Computed values

| Compound | Case | Functional | Remark | Result |
|---|---|---|---|---|
| bare GaN(10-10) surface | O atom (in C2H5O; bonded to C, and to Ga of the surface) of reacted EtOH (split into C2H5O (on Ga) and H (on N)), surface coverage 1.01 nm⁻² | r²SCAN ΔSCF on r²SCAN+rVV10 geometries | its lab check passed, but had no case like this; other products may be lower | binding energy E_b of the oxygen 1s level with respect to the vacuum level of the surface without adsorbates (calibrated to one measured line) 535.38 eV |
| V_OH defect (one H inside an O vacancy) in a-In-Ga-Zn-O with In:Ga:Zn = 3:1:2 | mean of the values at the individual sites | hybrid DFT (HSE06) | a learned potential made the glass; not checked against measurements; leaves out levels buried in the valence band, so may be too shallow; some of its traps are shallow in r2SCAN, and may ionise in a larger cell | position of the filled Kohn-Sham defect state relative to the CBM, q = -1 -0.58 eV |
| conversion of [Si(OH)4] to [Si(C4H5O6)(OH)3] in water with uptake of C4H6O6 and release of H2O | ligand, in any protonation state: L-tartrate | ωB97M-V/SMD//B3LYP-D4 with no outer waters | not checked against measurements, and ωB97M-V/SMD's mean absolute error on binding constants is 8.1 log units | base-10 logarithm of the equilibrium constant at 25 °C -1.6; standard molar Gibbs energy of reaction at 25 °C 9.1 kJ mol⁻¹ |
| PSG with a cation fraction P/(P + Si) of 1/9 (model Si32P4O74) | reaction Si-O + HF → Si-F + H-O of one molecule with one Si-O bond, single site chosen for a low-energy product: bond length 1.63 Å, Si under attack with 4 O neighbors, departing O with 2 Si neighbors and a bond angle of 156° | PBE0-D3(BJ) on r²SCAN+rVV10 geometries | barely checked against measurements; the glass is a bond-switching model; probably about 0.2 eV too low, to judge by coupled cluster on molecules | relative TS energy ΔE_TS (w.r.t. the gas-phase reactant and guest-free glass) 1.20 eV; barrier height from the molecule's lowest-energy configuration adjacent to the bond 1.10 eV |
| diamond cubic silicon | gold on a lattice site adjacent to fluorine in an interstitial position, -1 charge state, S = 1/2, symmetry close to Cs | DD-PBE0 on HSE06 geometries | sensitive to the k-mesh | sum of Au atomic spin populations 0.15 electrons; sum of F atomic spin populations 0.01 electrons; sum of Si atomic spin populations 0.83 electrons |
| bare Mo(110) versus α-cristobalite SiO2(101) with 4.9 NH2 per nm² | initial uptake of MoCl5 with no inhibitor, P_prec = 10 Pa | transition-state theory on r²SCAN+rVV10 (no better than guessing on published processes) | this method missed its lab check on sticking probabilities; first steps on ideal surfaces, not a film's selectivity; the slab has a lower form; this approach missed its lab check on selectivity; uptake on Mo(110) may be too high | log10 of the uptake rate on Mo(110) over that on aminated cristobalite (250 °C) 0.0; log10 of the uptake rate on Mo(110) over that on aminated cristobalite (400 °C) 0.0; log10 of the uptake rate on Mo(110) over that on aminated cristobalite (550 °C) 0.1 |
| amorphous HfO2 with 6.7 OH per nm² | reaction Mo(C6H6)2 → Mo(C6H6)* + C6H6, 1.19 nm² cell, gas at 10 Pa | transition-state theory on optB88-vdW//r²SCAN+rVV10 | r2SCAN+rVV10 missed its lab check on sticking probabilities; a lower path may exist; a structure isn't fully relaxed; one patch of a glass that a learned potential made; the saddle covers only part of the step; the saddle may be that of another motion | log10 of the reactive uptake coefficient at 250 °C -8.3 |
| reaction Ni(dmap)2* → Ni(CH3N(CH3)CH2C(CH3)O)(dmap)* + H* on Si-terminated NiSi2(111) | dmap: 1-dimethylamino-2-propoxide | harmonic transition-state theory on optB88-vdW//rev-vdW-DF2 | the same calculation in rev-vdW-DF2 missed its lab check on barriers; only an estimate, as no saddle converged | 200 °C forward rate constant, log10(k/s⁻¹) 9.7; 300 °C forward rate constant, log10(k/s⁻¹) 10.5; 400 °C forward rate constant, log10(k/s⁻¹) 11.0; log10 of the site-normalized backward rate constant in s⁻¹ at unit coverages, 300 °C -4.0; log10 of the reaction probability per incident gas molecule at 300 °C 0.0 |
| the aqueous cleavage of the B-O bond of [B(OH)2F-OSiH3]⁻ (a cluster model of borosilicate glass) by water | 3 further explicit waters, in pure water, dissociative path | LC-ωPBE-D3(BJ)/SMD//B3LYP-D4 | this method missed its lab check | ΔG‡ at 25 °C (maximum rise in G from the reactants or any prior minimum) 72.1 kJ mol⁻¹; log10(k_Eyring/s⁻¹) per bond at 25 °C in pure water 0.2 |
| Mo adatom on Au(111) | - | r²SCAN+rVV10 | - | d(ad–Au), shortest, most stable site 2.72 Å; height above the topmost atom of the clean surface at the most stable adsorption site 2.06 Å; Bader charge at the most stable site 0.69 e; abs(m_s) of the adatom from Hirshfeld partitioning, lowest-energy adsorption site 4.19 μB; ΔE(hcp − fcc) 0.035 eV |
| B_Si at the Σ11 (113)[1-10] symmetric tilt grain boundary in CaF2-type CoSi2 | on a Si site at a distance of 1.6 Å from the grain boundary plane, 1 solute atom per 0.94 nm² of boundary | DFT (r2SCAN) | not checked against measurements | impurity segregation energy with respect to a substitutional lattice site in bulk CoSi2 (negative if bound) -0.39 eV |
| clean amorphous InGaZnO4 surface | C atom (in C6H18N3Si; bonded to 3 H and N; C-N 1.45 Å; one of 5 alike) of reacted SiH(NMe2)3 (split into C6H18N3Si (on O and Zn) and H (on Ga)), surface coverage 0.86 nm⁻² | r²SCAN+rVV10 | one small patch, and a learned potential made the glass; other products may be lower | smallest bonded C–H distance 1.08 Å; length of the longest carbon–hydrogen bond 1.10 Å; perpendicular height above the outermost heavy atom of the adsorbate-free substrate 2.5 Å |